Simulation summary

We ran optB88-vdW//rev-vdW-DF2 on CH on N-precovered Rh(111) (4.0 N/nm²) (in-plane cell area 1.01 nm²) (remark: the same calculation in rev-vdW-DF2 missed its lab check on clean surfaces) and found that its formation energy relative to CH4(g) and H2(g) is 0.95 eV and its weakening of adsorption relative to the clean surface (positive if weaker) is 0.29 eV.
When the point defect P_Al in corundum (Al2O3) (M_tot = 0 μ_B at q = 0, M_tot = 1 μ_B at q = -1) is calculated with DD-r2SCAN (remark: from an extrapolated curve; such values missed their lab check), the relaxation energy in charge state -1, from the equilibrium geometry of charge state 0 is 4.21 eV and the S (q = -1, from the q = 0 geometry) is 88.
When a Ga atom (bonded to 4 O; 3.67 Å from the defect) at an O vacancy (charge +2; the missing O was bonded to 1 Ga and 3 Zn; nearest metals Ga at 2.1 Å, Zn at 2.2 Å, Zn at 2.2 Å, Zn at 2.2 Å and Ga at 3.0 Å) in gallium zinc oxide (amorphous, 1 Ga per 1 Zn) is calculated with r2SCAN (remark: not checked against measurements; a learned potential made the glass; includes a lasting rearrangement of the glass; without the cell's charged background, about 0.2 eV higher per unit of positive charge; with the core hole its sign may differ), the Ga 1s binding energy shift without final-state effects, relative to the Ga average in the defect-free film is 0.00 eV and the initial-state Ga 1s core-level binding energy shift relative to the same atom in the defect-free structure is 0.03 eV.
When the gas-phase reaction SiH3I → SiHI + H2 is calculated with ωB97M-V//PBE0-D3(BJ) (remark: this method missed its lab check on main-group barriers), the Eyring activation enthalpy at 298 K (single step) is 245.8 kJ/mol.
When CHCHCHC on N-precovered Ru(0001) (3.9 N/nm²) (in-plane cell area 1.02 nm²) is calculated with r2SCAN+rVV10//rev-vdW-DF2 (remark: the same calculation in rev-vdW-DF2 missed its lab check on clean surfaces; the layer rearranges into a higher form than its reference, and a lower one may exist; the search may have missed a lower arrangement of the layer), the formation energy relative to CH4(g) and H2(g) is 4.33 eV and the weakening of adsorption relative to the clean surface (positive if weaker) is 0.97 eV.
When θ-Al2Cu is calculated with rev-vdW-DF2 in VASP, the formation energy per atom is -0.2 eV per atom. Measurements on it find a formation enthalpy of -40.2 kJ/mol (θ).
We ran LAK on r2SCAN geometries on an H atom (neighbours Ga at 1.56 Å (which has 3 O); nearest O at 2.71 and 2.83 Å) at interstitial H (charge -1; as H on metal; nearest metals Ga at 1.6 Å, Ga at 3.3 Å, Zn at 3.5 Å, Zn at 3.5 Å and Ga at 3.6 Å) in a-InGaZnO4 at a low density of 4.75 g/cm³ (remark: such values missed their lab check, which had only other elements; a learned potential made the glass; usually not the lowest form at this charge; includes a lasting rearrangement of the glass) and found that its nuclear quadrupole coupling constant C_Q of ²H is 0.079 MHz and its quadrupole asymmetry parameter η is 0.03.
We ran rev-vdW-DF2 on r2SCAN+rVV10 geometries on the reaction Si-O + H2O → Si-OH + H-O of one molecule with one Si-O bond in glassy Y2Si2O7 (at a representative 1.66 Å Si–O bond, with the attacked Si coordinated by 4 O, and the leaving O by 1 Si and 2 Y at 99° and 126° to that bond) (remark: barely checked against measurements; a learned potential made the glass; other bonds change too; probably about 0.2 eV too low, to judge by coupled cluster on molecules; the search is unsure in glasses with a metal; includes the molecule's move from another atom, where it may react more easily; a higher saddle may lie on the way) and found that its ΔE‡ relative to the molecule's lowest minimum beside the bond is 0.64 eV.
We ran rev-vdW-DF2//r2SCAN+rVV10 on the etch step (*O)3SiF + SF4(g) → (*O)2SiF2 + *OSF3 (SF4 breaking the Si-O back bond) on α-cristobalite SiO2(101) with 4.9 single silanols per nm² (1.63 nm² cell) (remark: r2SCAN+rVV10 missed its lab check on barriers) and found that its activation energy from the adsorbed state is 1.33 eV, its ΔE‡ measured from the separated reactants is 0.81 eV and its reverse activation barrier is 0.16 eV.
We ran r2SCAN+rVV10 on the reaction AlCH3(g) + H* → AlH(CH3)* (insertion in a surface bond) at a surface Si atom on 4H-SiC(0001):H (A = 0.98 nm² per surface cell) and found that its ZPE(TS) − ZPE(adsorbed state) is 0.02 eV, its ΔE_ZPE of the TS with respect to the separated reactants is 0.04 eV, its zero-point correction to E_ads before reaction is 0.02 eV and its zero-point correction to ΔE_rxn, from the separated reactants to the product is 0.04 eV.
When the adsorbed F atom on suspended monolayer SnS with the puckered, black-phosphorus-like structure is calculated with r2SCAN+rVV10 (remark: such values missed their lab check), the (+/−) CTL above the VBM is 0.67 eV, the (+/−) CTL below the CBM is 1.20 eV and the (+1/-1) charge transition level relative to the vacuum level is -4.29 eV.
When the point defect Ta_Ga in monoclinic Ga2O3 (minimum-energy configuration at every charge state) is calculated with r2SCAN (remark: not checked against measurements), the relaxation volume ΔV_rel of the +1 charge state, Fermi energy at the valence band edge is 6.7 Å3 and the charge-state +1 relaxation volume, Fermi level pinned to the conduction band edge is 13.9 Å3.
When gaseous BOI (name: iodooxoboron) is calculated with binary-encounter-Bethe (BEB) theory on Hartree-Fock orbitals with an ωB97M-V threshold (remark: not checked against measurements), the total electron-impact ionization cross section Q_ion(100 eV) is 7.03 Å², the total electron-impact ionization cross section Q_ion(200 eV) is 5.48 Å², the total electron-impact ionization cross section Q_ion(500 eV) is 3.18 Å² and the total electron-impact ionization cross section Q_ion(1000 eV) is 1.92 Å².
When the reaction La* + 3 F* + Al(CH3)3(g) → La vacancy + LaF2(CH3)(g) + AlF(CH3)2(g) at a top La atom (originally bonded to 9 F) on LaF3(0001) surface (surface area of 1.33 nm² per cell) is calculated with r2SCAN+rVV10 (remark: this method missed its lab check on which materials etch), the overall energy of reaction per atom etched is 7.00 eV.
When randomly placed N atoms on C sites in TiC [Fm-3m] (12.0 per 100 lattice sites, or 24% of the C sites) is calculated with PBEsol, the r.m.s. atomic displacement √⟨u²⟩ relative to the lattice sites is 0.01 Å and the largest principal strain against the perfect crystal at equal volume (in any cell, uncertain by up to 2 points) is 0.1 %.
We ran scalar-relativistic CCSD(T) on a two-atom system of uncharged V and Kr in free space (different orbitals for different spins, lowest state found) (remark: less sure, as one determinant describes the pair poorly; unlike r2SCAN's) and found that its excess of α over β electrons at an interatomic distance of 1.5 Å is 3.